[r²SCAN+rVV10] ZrCl4 adsorbed on α-cristobalite SiO2(101) with 4.9 F per nm², coverage 0.61 per nm², intact (remark: not checked against measurements): adsorption energy (negative if bound) = -0.48 eV
[LAK on r²SCAN geometries] a-InGaZnO (In:Ga:Zn = 1:3:2), O atom (bonded to 3 Ga; 3.22 Å from the defect) at interstitial H (charge -1; as H on metal; nearest metals In at 1.8 Å, Zn at 2.0 Å, In at 2.8 Å, Ga at 2.9 Å and Zn at 3.2 Å) (remark: such values missed their lab check; a learned potential made the glass; usually not the lowest form at this charge): quadrupole coupling C_Q of ¹⁷O = 5.02 MHz